Simulation summary

PBEsol on HSE06 geometries run on amorphous Al₂O₃ film on amorphous InGaZnO₄, O vacancy with added N (charge +4; spin moment 1 μB; 3.4 Å into the amorphous InGaZnO4 from the interface; nearest its centre are N at 0.0 Å, O at 1.3 Å and O at 1.3 Å) in a stack (remark: atoms' shifts narrowly missed their lab check; one small model of the interface; includes a wider rearrangement of the stack; an unsure alignment; atoms move off their sites; the defect has rebonded away from its first site) finished: defect-induced O 1s BE shift in the initial-state approximation (one atom, 3.6 Å from the defect center) = 0.55 eV, defect-induced In 3d core-level binding energy shift (initial-state approximation, single atom at 3.7 Å from the defect centre, lower-valued of 2 groups there) = 0.52 eV, defect-induced In 3d core-level binding energy shift (initial-state approximation, single atom at 3.7 Å from the defect centre, higher-valued of 2 groups there) = 0.84 eV, defect-induced O 1s BE shift in the initial-state approximation (one atom, 3.7 Å from the defect center) = 1.18 eV
PBEsol on HSE06 geometries run on orthorhombic Hf0.5Zr0.5O2(100) on amorphous SiO2, O vacancy with added 2 F (charge +1; spin moment 1 μB; at the interface; nearest its centre are F at 1.0 Å, Hf at 1.5 Å and F at 1.6 Å) in a stack (remark: atoms' shifts narrowly missed their lab check; one small model of the interface; the alloy is an ordered stand-in) finished: defect-induced O 1s BE shift in the initial-state approximation (one atom, 4.8 Å from the defect center) = 0.31 eV
PBEsol on HSE06 geometries run on Al₂O₃/Si(001) stack, O vacancy (charge 0; 3.8 Å into the amorphous Al2O3 from the interface; nearest its centre are Al at 1.3 Å, Al at 1.5 Å and O at 2.4 Å) in a stack (remark: atoms' shifts narrowly missed their lab check; one small model of the interface; includes a wider rearrangement of the stack) finished: defect-induced O 1s core-level binding energy shift (initial-state approximation, single atom at 2.7 Å from the defect centre, higher-valued of 2 groups there) = 0.36 eV, defect-induced O 1s BE shift in the initial-state approximation (one atom, 2.8 Å from the defect center) = 0.79 eV, defect-induced O 1s BE shift in the initial-state approximation (one atom, 2.9 Å from the defect center) = -0.07 eV, defect-induced Al 2p BE shift in the initial-state approximation (one atom, 2.9 Å from the defect center) = 0.54 eV, defect-induced O 1s core-level binding energy shift (initial-state approximation, single atom at 3.1 Å from the defect centre, lower-valued of 2 groups there) = -0.73 eV, defect-induced O 1s core-level binding energy shift (initial-state approximation, single atom at 3.1 Å from the defect centre, higher-valued of 2 groups there) = 0.23 eV
PBEsol on r2SCAN geometries run on monoclinic HfO₂(010) sandwiched between W(110) electrodes with 5.6 additional O atoms/nm², Si on Hf's site (2.0 Å into the monoclinic HfO2(010) from the electrode's outer plane; nearest its centre are Si at 0.0 Å, O at 1.6 Å and O at 1.7 Å) in a stack (remark: atoms' shifts narrowly missed their lab check; one small model of the interface; includes a wider rearrangement of the stack) finished: defect-induced O 1s BE shift in the initial-state approximation (one atom, 1.6 Å from the defect center) = 0.16 eV, defect-induced O 1s core-level binding energy shift (initial-state approximation, single atom at 1.7 Å from the defect centre, lower-valued of 2 groups there) = 0.11 eV, defect-induced O 1s core-level binding energy shift (initial-state approximation, single atom at 1.7 Å from the defect centre, higher-valued of 2 groups there) = 0.20 eV, defect-induced W 4f BE shift in the initial-state approximation (one atom, 2.6 Å from the defect center) = 0.02 eV, defect-induced W 4f core-level binding energy shift (initial-state approximation, single atom at 2.7 Å from the defect centre, lower-valued of 2 groups there) = -0.55 eV, defect-induced W 4f core-level binding energy shift (initial-state approximation, single atom at 2.7 Å from the defect centre, higher-valued of 2 groups there) = -0.09 eV
PBEsol on r2SCAN geometries run on W(001)/orthorhombic Hf₀.₅Zr₀.₅O₂/W(001) stack with 6.0 extra O atoms per nm², O vacancy (2.1 Å into the orthorhombic Hf0.5Zr0.5O2 from the electrode's outer plane that the polarization points towards; nearest its centre are O at 1.8 Å, Zr at 2.2 Å and Zr at 2.3 Å) in a stack (remark: atoms' shifts narrowly missed their lab check; one small model of the interface; the stack has a lower, rebuilt form) finished: defect-induced O 1s BE shift in the initial-state approximation (one atom, 1.8 Å from the defect center) = 0.40 eV, defect-induced Zr 3d BE shift in the initial-state approximation (one atom, 2.2 Å from the defect center) = 0.20 eV, defect-induced Zr 3d BE shift in the initial-state approximation (one atom, 2.3 Å from the defect center) = 0.29 eV, defect-induced O 1s BE shift in the initial-state approximation (one atom, 2.3 Å from the defect center) = 0.60 eV, defect-induced W 4f BE shift in the initial-state approximation (one atom, 2.4 Å from the defect center) = -0.17 eV, defect-induced O 1s core-level binding energy shift (initial-state approximation, single atom at 2.6 Å from the defect centre, lower-valued of 2 groups there) = 0.11 eV
PBEsol on HSE06 geometries run on a-SiO₂ on a-InGaZnO₄ (model 2), O vacancy with added 2 H (charge +2; 1.1 Å into the amorphous SiO2 from the interface; nearest its centre are H at 1.3 Å, In at 1.4 Å and O at 1.6 Å) in a stack (remark: atoms' shifts narrowly missed their lab check; one small model of the interface) finished: defect-induced O 1s BE shift in the initial-state approximation (one atom, 5.0 Å from the defect center) = 0.65 eV
PBEsol on HSE06 geometries run on amorphous HfO2 on amorphous In3GaZn2O8, O vacancy with added 2 H (charge +2; 0.4 Å into the amorphous In3GaZn2O8 from the interface; nearest its centre are H at 1.3 Å, O at 1.8 Å and Ga at 1.9 Å) in a stack (remark: atoms' shifts narrowly missed their lab check; one small model of the interface) finished: defect-induced O 1s BE shift in the initial-state approximation (one atom, 4.9 Å from the defect center) = 0.39 eV
PBEsol on r2SCAN geometries run on amorphous Ta₂O₅ capacitor with TiN(001) electrodes and 5.2 excess O atoms per nm², C on O's site (in the electrode's outer plane; nearest its centre are C at 0.0 Å, N at 1.4 Å and Ti at 2.1 Å) in a stack (remark: atoms' shifts narrowly missed their lab check; one small model of the interface; includes a wider rearrangement of the stack; atoms move off their sites) finished: defect-induced O 1s BE shift in the initial-state approximation (one atom, 2.9 Å from the defect center) = 0.01 eV, defect-induced O 1s BE shift in the initial-state approximation (one atom, 3.0 Å from the defect center) = 0.13 eV, defect-induced initial-state N 1s binding-energy shift averaged over 2 atoms 3.0 Å from the defect center = -0.03 eV, mean defect-induced chemical shift of the nitrogen 1s binding energy (initial state, 3 atoms, lower-valued of 2 environments at 3.1 Å from the defect centre) = 0.00 eV, defect-induced N 1s BE shift without final-state effects (mean of 2 atoms 3.1 Å from the defect center, higher signed value of the 2 site types there) = 0.11 eV, defect-induced N 1s BE shift in the initial-state approximation (one atom, 3.2 Å from the defect center) = 0.02 eV
PBEsol on HSE06 geometries run on SiO₂/Si(110) stack, interstitial O (charge 0; 0.7 Å into the Si from the interface; nearest its centre are O at 0.0 Å, Si at 1.6 Å and Si at 1.6 Å) in a stack (remark: atoms' shifts narrowly missed their lab check; one small model of the interface) finished: defect-induced O 1s core-level binding energy shift (initial-state approximation, single atom at 3.8 Å from the defect centre, higher-valued of 2 groups there) = 0.08 eV, defect-induced Si 2p BE shift in the initial-state approximation (one atom, 3.8 Å from the defect center) = 0.05 eV, defect-induced Si 2p BE shift in the initial-state approximation (one atom, 4.1 Å from the defect center) = -0.01 eV
PBEsol on HSE06 geometries run on amorphous Al₂O₃ film on amorphous In₃GaZn₂O₈, O vacancy with added H (charge +3; 4.7 Å into the amorphous Al2O3 from the interface; nearest its centre are H at 0.0 Å, O at 1.0 Å and O at 2.1 Å) in a stack (remark: atoms' shifts narrowly missed their lab check; one small model of the interface; includes a wider rearrangement of the stack; atoms move off their sites; the passivant doesn't stay bonded at the defect) finished: defect-induced O 1s BE shift in the initial-state approximation (one atom, 1.0 Å from the defect center) = 2.16 eV, defect-induced O 1s BE shift in the initial-state approximation (one atom, 2.1 Å from the defect center) = 1.17 eV, defect-induced initial-state Al 2p binding-energy shift averaged over 2 atoms 2.4 Å from the defect center = 0.64 eV, defect-induced O 1s core-level binding energy shift (initial-state approximation, single atom at 2.6 Å from the defect centre, lower-valued of 2 groups there) = 0.26 eV, defect-induced O 1s core-level binding energy shift (initial-state approximation, single atom at 2.6 Å from the defect centre, higher-valued of 2 groups there) = 2.01 eV, defect-induced Al 2p BE shift in the initial-state approximation (one atom, 2.6 Å from the defect center) = 0.31 eV